DFT results

alpha-cesium chloride / GGA-PBEsol / lattice parameter along the a axis: 4.066 Å / mass density: 4.160 g/cm³ / average nearest-neighbour interatomic distance: 3.521 Å; vs measured: a = 4.118 Å (CsCl type), density 3.988 g/cm³ (CsCl type)
monoclinic intermetallic MnFePt2Ni4 (#12) / MACE-MPA-0 (machine-learned potential) / heat of formation: -0.17 eV atom⁻¹
Al2SeS, 2D slab, +6% biaxial strain in its plane / PET-MAD-S 1.6 (machine-learned potential) / strain energy E_s: 64.81 meV/atom / average in-plane stress σ_2D (+ tensile, − compressive): 5.169 N/m
cubic intermetallic NiIr (#221), at 1.5 GPa / SevenNet-0 (machine-learned potential) / volume per atom: 12.5 A^3/atom
trigonal SnPtS3Se (#156), -0.8% biaxial strain in the (0001) plane / HSE (remark: doubtful: the step to a band edge, which was taken from another method's bands, may not hold here) / calculated energy band gap: 1.33 eV
trigonal NbSSe (#164), on the lattice of MoSSe / DFT-LDA / density of states within about 0.2 eV of the Fermi energy: 0.837 states/eV per atom
monoclinic titanium platinum nickel silicide (TiPt2NiSi4) (#6), +1.5% uniaxial strain along [010] / GGA-PBE / density of states within about 0.2 eV of the Fermi energy: 0.566 states/eV per atom / strain energy E_s: 1.071 meV/atom / tension-positive uniaxial stress: 1.487 GPa
Ag2ZnSnS4 (I-42m) / PW91 (remark: doubtful: it includes the strain energy of another functional's geometry) / heat of formation: -0.39 eV atom⁻¹
trigonal Al4TeSeS2 (#156) / rVV10 / bulk modulus B_0: 32 GPa
hexagonal VNb2CN2 (#187) / MACE-MPA-0 (machine-learned potential) / bulk modulus B_0: 286 GPa
orthorhombic chromium niobate (#65) / GGA-PBEsol / heat of formation: -2.43 eV atom⁻¹
chalcopyrite copper gallium diselenide, +1% uniaxial strain along [110] / PBEsol+D3 (remark: doubtful: the gap is so narrow that the bands may be crossed or inverted) / calculated direct gap E_g,dir: 0.126 eV; vs measured: unstrained CuGaSe2 (I-42d): band gap 1.68 eV (bulk)
monoclinic Co2Ni2SiGe3 (#6) / GGA-PBEsol / shortest Co–neighbor distance in the first coordination shell: 2.325 Å / longest Co–X distance (X = first-shell neighbor): 2.843 Å
tetragonal calcium manganese iron phosphide (CaMnFeP2) (#119), -1% biaxial strain in the (001) plane / GGA-PBEsol / density of states within about 0.2 eV of the Fermi energy: 0.872 states/eV per atom / strain energy E_s: 2.530 meV/atom / average in-plane normal stress (+ tensile, − compressive): -2.838 GPa
rhombohedral calcium iron hafnium oxide (CaFe2HfO6) (#155) / WC / density of states within about 0.2 eV of the Fermi energy: 0.527 states/eV per atom / spin polarization P close to the Fermi level: -61.64 % / largest single-site spin moment (m_max): 2.752 Bohr magnetons
trigonal cadmium mercury selenide (CdHgSe2) (#156), -2.4% uniaxial strain along [1-100] / optB88-vdW / strain energy E_s: 1.660 meV/atom / tension-positive uniaxial stress: -0.712 GPa
Sn2BiNbO6, sheet, +3.2% biaxial strain in its plane / HSE / calculated energy band gap: 3.59 eV
monoclinic ZrSi2N4 (#6), -3.6% uniaxial strain along [010] / PBE0@PBE / calculated direct gap E_g,dir: 3.905 eV
tetragonal iron cobalt nitride (Fe2Co2N) (#123), +1.6% biaxial strain in the (001) plane / GGA-PBE / magnetization M: 1.61 μB per atom
monoclinic rubidium tantalum niobium oxide (Rb3TaNb2O9) (#8) / HSE06@PBE / calculated direct gap E_g,dir: 4.355 eV
HfTaC2 (Cm), on the lattice of HfZrC2 / r²SCAN / average nearest-neighbour interatomic distance: 2.319 Å / ⟨d_NN⟩ (Ta site, 6-fold coordination): 2.325 Å
Al7Te10 (R32), -1% biaxial strain in the (10-10) plane / GLLB-SC (remark: doubtful: the k-points may have missed a band edge, or a crossing of bands) / calculated energy band gap: 2.77 eV
rhombohedral lead titanate (#160) / GGA-PBEsol / calculated energy band gap: 2.36 eV
monoclinic intermetallic K4AgAuBi2 (#12) / PBE+D3(BJ) / volume per atom: 34.2 A^3/atom